Calculated properties

When Cr at the Σ13 (31-40)[0001] symmetric tilt grain boundary in hcp Ru (lowest-energy site, one solute atom per 0.83 nm²) is calculated with r2SCAN, the d_min(Cr-Ru) at the Cr solute is 2.33 Å, the atoms-in-molecules (AIM) charge of the Cr solute atom is 0.80 e, the Hirshfeld magnetic moment on the Cr solute atom is 0.91 μB and the volume of the Voronoi polyhedron around the Cr solute is 13.3 Å^3.